As2Se3 (C2/m); HSE06 hybrid DFT; computed minimum direct band gap 0.70 eV [expt.: As2Se3 (phase not stated): smallest direct gap 2.0 eV (single crystal, 300 K, optical absorption)]
rock salt scandium(III) nitride (Fm-3m); HSE06 hybrid DFT; computed minimum direct band gap 2.01 eV [expt.: smallest direct gap 2.1 eV (rock-salt)]